Calculated properties

HSE06 hybrid DFT run on diamond cubic Si, H–Ag complex (H_i–Ag_Si), total spin moment of 1 μB in the -1 charge state and 0 μB in the -2 charge state (remark: one charge would lose its carrier to a band; this level is far from its measurements; from an extrapolated curve; such barriers missed their lab check, and real ones can be far lower) finished: classical thermal barrier for hole capture from the 1D configuration-coordinate model, starting charge state -2 = 2.43 eV
r2SCAN + a Boltzmann size-effect model run on gamma-TiAl, grain-boundary-free, perfectly rough surfaces (p = 0), orientationally averaged (remark: not checked against measurements; its bulk resistivity comes from a calculation that missed its lab check) finished: film resistivity ρ at t = 5 nm, T = 295 K = 27.1 μΩ cm, film resistivity ρ at t = 10 nm, T = 295 K = 22.2 μΩ cm, film resistivity ρ at t = 20 nm, T = 295 K = 19.7 μΩ cm, film resistivity ρ at t = 50 nm, T = 295 K = 18.3 μΩ cm